Calculated properties

## YScIn2N4 in P2/m, no. 10
LDA results
conduction-band effective mass: 0.36 m_0

## SmTlSe2 in R-3m, no. 166
HSE06 results
magnetization M: 1.30 μB/atom

## Ti3Ir2NiAl3 in P-62m
r2SCAN+rVV10 results
mean density of states in a window of roughly ±0.2 eV centred on E_F: 0.231 states/eV per atom

## MgCuZn in Imma, no. 74
r²SCAN results
total EPC strength λ: 0.202
electron mean free path (EMFP) at 300 K: 25.88 nm

## Pb3STeSe in Cmcm
PBEsol results
formation energy: -0.45 eV/atom

## In3Al2Ga2SbAs6 in Cm, no. 8
r²SCAN results
density ρ: 5.080 g/cm³
avg. NN distance r_NN: 2.513 Å
cell length a: 18.28 Å
cell length b: 4.184 Å
lattice constant c: 10.21 Å
β (conventional cell): 111.9 deg

## Pb3Hf2O7 in I4/mmm, no. 139
PBEsol results
formation energy: -2.26 eV/atom

## MgGa2O4 in R3m
HSE06 results
computed E_gap: 4.37 eV